Computed values

Within DFT-LDA, the tetragonal WRu2Ga (110) surface (P4/mmm) (film 4.2 angstroms in thickness) (remark: doubtful: it includes the strain energy of another functional's geometry) is found to have an E_surf of 2.60 J m-2.
the tetragonal NaAuC2 (110) surface (P4/mmm) (film 13.1 angstroms in thickness) was studied in DFT (PBEsol), where its E_surf equals 0.18 J m-2.
The (001) surface of MgPd2As (Pnma) (14.0 Å film) was studied in HSEsol (remark: doubtful: it includes the strain energy of another functional's geometry), where its E_surf equals 1.16 J m-2.
the orthorhombic Y3GeC (100) surface (Cmcm) (film 3.7 angstroms in thickness) was studied in mBEEF (remark: doubtful: it includes the strain energy of another functional's geometry), where its E_surf equals 0.93 J m-2.
The (11-20) surface of Ti2Ta2Ru3Cu (R3m) (4.4 Å film) was studied in r²SCAN+D3(BJ)-ATM (remark: doubtful: it includes the strain energy of another functional's geometry), where its E_surf equals 2.48 J m-2.
The (010) surface of Ag2GeSTe2 (Cmc21) (10.9 Å film) was studied in DFT (PBEsol), where its E_surf equals 0.23 J m-2.
the monoclinic Sc6AsS5 (010) surface (C2/m) (film 11.0 angstroms in thickness) was studied in HSE06 hybrid DFT (remark: doubtful: it includes the strain energy of another functional's geometry), where its E_surf equals 1.00 J m-2.
Within HSE06 hybrid DFT, the rhombohedral MgTi2C (11-20) surface (R3m) (film 7.7 angstroms in thickness) (remark: doubtful: it includes the strain energy of another functional's geometry) is found to have an E_surf of 2.17 J m-2.
Within HSE06 hybrid DFT, the cubic LiScPdGe (110) surface (F-43m) (film 6.6 angstroms in thickness) (remark: doubtful: it includes the strain energy of another functional's geometry) is found to have an E_surf of 1.22 J m-2.
Within r²SCAN+SOC, the rhombohedral Pd2AuSn4 (10-11) surface (R-3m) (film 3.7 angstroms in thickness) (remark: doubtful: it includes the strain energy of another functional's geometry) is found to have an E_surf of 0.68 J m-2.
Within r2SCAN meta-GGA, the trigonal WTiSi2C4 (11-20) surface (P3m1) (film 4.7 angstroms in thickness) is found to have an E_surf of 2.24 J m-2.
Within PET-OMAD-S (machine-learned potential), the monoclinic Tl2ZrSe3 (010) surface (P2_1/m) (film 8.0 angstroms in thickness) is found to have an E_surf of 0.34 J m-2.
Within r²SCAN+SOC, the tetragonal Y2ZrAs3 (110) surface (I4/mmm) (film 11.2 angstroms in thickness) (remark: doubtful: it includes the strain energy of another functional's geometry) is found to have an E_surf of 0.67 J m-2.
the monoclinic Pt6Ni2Al (100) surface (C2/m) (film 8.1 angstroms in thickness) was studied in PET-OMat-S (machine-learned potential), where its E_surf equals 2.04 J m-2.
the cubic Cr2Pt6B (111) surface (Fm-3m) (film 4.6 angstroms in thickness) was studied in DFT (PBEsol), where its E_surf equals 1.80 J m-2.
The (101) surface of LaPd4In2 (I4/mmm) (13.1 Å film) was studied in MACE-MPA-0 (machine-learned potential), where its E_surf equals 0.88 J m-2.
the trigonal YCuS2 (11-20) surface (P3m1) (film 7.7 angstroms in thickness) was studied in r2SCAN meta-GGA, where its E_surf equals 0.73 J m-2.
the hexagonal Fe3Pt (0001) surface (P6_3/mmc) (film 6.4 angstroms in thickness) was studied in SevenNet-0 (machine-learned potential), where its E_surf equals 1.30 J m-2.
Within HSE12s, the hexagonal YbPdPb (10-10) surface (P-62m) (film 20.3 angstroms in thickness) (remark: doubtful: it includes the strain energy of another functional's geometry) is found to have an E_surf of 0.82 J m-2.
the trigonal Pt8Ag (0001) surface (P-31m) (film 20.4 angstroms in thickness) was studied in r²SCAN+SOC, where its E_surf equals 1.59 J m-2.
the orthorhombic ordered In0.4Ga0.6P0.8As0.2 (100) surface (Imm2) (film 8.0 angstroms in thickness) was studied in MS0 (remark: doubtful: it includes the strain energy of another functional's geometry), where its E_surf equals 0.73 J m-2.
the monoclinic Al2Cu (010) surface (P2_1/m) (film 9.7 angstroms in thickness) was studied in DFT (PBEsol), where its E_surf equals 1.14 J m-2.
The (11-20) surface of KScSeTe (R3m) (4.1 Å film) was studied in r2SCAN meta-GGA, where its E_surf equals 0.30 J m-2.
Within r²SCAN+D4, the tetragonal Sr2CuGaO3S (100) surface (P4/nmm) (film 9.6 angstroms in thickness) (remark: doubtful: it includes the strain energy of another functional's geometry) is found to have an E_surf of 1.14 J m-2.